Compound; Space group; Theory; Volume [Å³ per atom]
ordered SrS0.5Te0.5; #123; WC; 32
Pb6S5; #12; MS-B86bl; 28